Computed values

- Ba2GaSnAs [P-1], neutral barium vacancy (10-fold site), 30-atom simulation cell: HSE06 (remark: doubtful: a label or description may not fit the structure that was computed) calculated gap between filled and empty levels 0.000 eV
- MgCu5 [C2/m], (100) surface, 3.9 Å film: r²SCAN surface energy 1.8 J/m²
- TiV5W6 [Immm], (001) surface, 6.5 Å film: PET-OMAD-S (machine-learned potential) surface energy 3.1 J/m²
- CoAg2Cu [Pmm2], copper-site iron, sublattice concentration 1/8: r²SCAN (remark: doubtful: the cells may be in different spin or electronic states, so their differences needn't come from the stated change) density of states within about 0.4 eV of the Fermi level 0.434 states/eV per atom, spin polarisation near the Fermi level -35.90 %, net spin moment of the cell 18.61 μB, largest spin moment on one atom 3.263 μB
- V8Mo [I4/mmm], (1 0 1) surface plane, 11.3 Å thick film: HSE06 (remark: doubtful: it includes the strain energy of another functional's geometry) surface energy 2.7 J/m²
- ScNiCu [Cmcm], (1 0 0) surface plane, 5.9 Å thick film: HSE06 work function 3.9 eV
- Ca4MgAu [F-43m], magnesium-site aluminum, sublattice concentration 1/4: HSE12 density of states within about 0.4 eV of the Fermi level 0.618 states/eV per atom
- Sr2MgAu3Al4 [C222], Pb substituting for Al (site 1 of 3), 1 in 12: r²SCAN lattice constant a 6.343 Å, lattice constant b 6.355 Å, lattice constant c 11.05 Å, mean distance from the doped site to its 4 nearest neighbours 2.827 Å, change in volume per atom 2.167 %
- YSc3In2N6 [C2]: PET-OMat-S (machine-learned potential) shear modulus (Hill average) 100.1 GPa, Young's modulus (Hill average) 251.9 GPa, Poisson's ratio (Hill average) 0.258
- PdSe2 [Pa-3], Sb substituting for Pd, 1 in 8: r²SCAN+SOC (remark: doubtful: it includes the strain energy of another functional's geometry) substitution energy 1.3 eV
- Au3Sb2 [P21/c], Cd substituting for Au (6-fold site), 1 in 18: PBEsol substitution energy 0.1 eV
- Fe3InPb2 [Cmmm]: r²SCAN density of states within about 0.4 eV of the Fermi level 0.556 states/eV per atom, spin polarisation near the Fermi level -29.25 %, shear modulus (Hill average) 39.79 GPa, Young's modulus (Hill average) 101.3 GPa, largest spin moment on one atom 2.795 μB, Poisson's ratio (Hill average) 0.273